CH₃OH* → CH₂OH* + H* step on an Rh(111) slab with 2.5 Me-amd per nm² already adsorbed, 1.57 nm² cell, Me-amd: N,N'-dimethylacetamidinate / optB88-vdW//rev-vdW-DF2 (remark: not checked against measurements) / reaction energy with each species adsorbed separately 0.10 eV
the reaction H2O* → OH* + H* on Ru(0001) precovered with 1.3 hfac per nm², 1.59 nm² cell, hfac: hexafluoroacetylacetonate / optB88-vdW//rev-vdW-DF2 (remark: not checked against measurements) / reaction energy with each species adsorbed separately -0.03 eV
Al(CH₃)₃* → Al(CH₃)₂* + CH₃* step on a mixed Al/Sc-terminated Al₃Sc(111) slab carrying 3.0 co-adsorbed Cp per nm², surface cell area 2.03 nm² / rev-vdW-DF2 (remark: this method puts whole depositions too far uphill; the surface itself rearranges; may include a further rebuilding of the surface) / reaction energy with each species adsorbed separately -0.43 eV
H-terminated Ge(111) (one H per surface Ge atom), etch step (*Ge)2GeF2 + F2(g) → (*Ge)GeF3 + *GeF (F2 breaking the Ge-Ge back bond; once the site has reacted with 1 HF), 1.25 nm² surface cell / RPBE//r²SCAN+rVV10 (remark: not checked against measurements; a ligand bridges two atoms, which the equation doesn't show; other bonds change too) / reaction energy from separated reactants to product -4.29 eV